compound & symmetry & case & theory & remark & result \\
\hline
Ba$_2$IrRhAs$_2$F$_2$ & P$\bar{4}$m2 & - & PBEsol+DMFT & - & largest lasting magnetic moment of any d shell in the paramagnetic regime 0.122 Bohr magnetons; largest instantaneous d-electron local moment 1.094 Bohr magnetons; quasiparticle mass renormalisation 1.042 \\
Mn$_2$AlB$_2$ MAB phase & - & +2.4% biaxial strain in the (001) plane, other dimensions held & r2SCAN & - & net magnetization 0.85 μB per atom \\
Hg$_3$SeTe$_2$ & I$\bar{4}$m2 & - & r2SCAN & - & volume per atom 33.6 Å³/atom \\
Cr$_2$TaNbC$_4$ & Imma & Imma order with 46% unlike pairs & HISS & - & net magnetization 0.65 μB per atom \\
CaB$_2$O$_4$ & Cccm & - & vdW-DF-cx & - & calculated band-gap energy 5.67 eV \\
Hf$_3$PtSe$_8$ & P1 & P1 order & rev-vdW-DF2 & doubtful: a label or description may not fit the structure that was computed & E$_{form}$ -1.04 eV per atom \\
CaLaFe$_4$Ge$_4$ & P4/mmm & - & MACE-MPA-0 (machine-learned potential) & doubtful: it relaxed to a cell whose proportions differ from the given one's by over 8% & elastic tensor component C$_{44}$ 37.99 GPa; VRH Poisson's ratio 0.305; aggregate compressional wave velocity V$_P$ 4.208 km s⁻¹; polycrystalline transverse sound velocity 2.227 km s⁻¹; Θ$_D$ (elastic) 287.4 K \\
CoVO$_4$ & P2/c & - & PBEsol & - & E$_{form}$ -1.83 eV per atom \\
CaIrGaSn & Cmc21 & at 2 GPa & HSE12s+SOC & - & DOS near E$_F$ (about ±0.2 eV) 0.383 states/eV per atom \\
CoAu5 & P4/mmm & - & PBEsol & - & net magnetization 0.30 μB per atom \\
AuPTe & Cm & +1.2% uniaxial strain along [010] & WC & doubtful & ⟨v$_F$⟩ 6.719 10⁵ m/s \\
HgAlNO & Pmma & - & HSE06 & - & E$_{form}$ -1.11 eV per atom \\
AgCu$_2$BiSe$_4$ & I$\bar{4}$2m & - & HSE06 & - & softest optical mode frequency at q = 0 (negative if unstable) 33.78 cm-1 \\
Y$_2$InC & P6$_3$/mmc & - & PBEsol & - & volume per atom 22.2 Å³/atom \\
YIr$_3$Si$_2$ & P6/mmm & - & HSE06 & - & volume per atom 16.0 Å³/atom \\
SnBr$_2$I$_2$ & C2/c & - & rev-vdW-DF2 & - & E$_{form}$ -0.79 eV per atom \\
BeHg3S4 & P-43m & - & HSEsol & - & calculated band-gap energy 1.36 eV \\
Hf$_2$CoNiSi$_4$ & Pm & on the lattice of Ti2CoNiSi4 & r2SCAN & - & DOS near E$_F$ (about ±0.2 eV) 0.287 states/eV per atom \\
PtV2S6 & C2/m & at 1.5 GPa & HSE12s & - & DOS near E$_F$ (about ±0.2 eV) 0.134 states/eV per atom \\
VTe$_2$ & P6$_3$mc & - & MS-PBEl & - & net magnetization 0.45 μB per atom \\
AgCu$_2$GaS$_4$ & Pmn2$_1$ & - & PBEsol+DMFT & - & largest lasting magnetic moment of any d shell in the paramagnetic regime 0.030 Bohr magnetons; largest instantaneous d-electron local moment 0.463 Bohr magnetons; quasiparticle mass renormalisation 1.016 \\
Ti3Pd5 & P4/mmm & at 10 GPa & r2SCAN & - & volume per atom 14.6 Å³/atom \\
NbCo$_4$Ti$_5$ & P4/mmm & at 9 GPa & PBEsol+DMFT & - & largest lasting magnetic moment of any d shell in the paramagnetic regime 0.436 Bohr magnetons; largest instantaneous d-electron local moment 1.752 Bohr magnetons; quasiparticle mass renormalisation 1.505 \\
Co$_4$In$_3$Ge & P4/mmm & at 10 GPa & HSE06 & - & net magnetization 0.47 μB per atom \\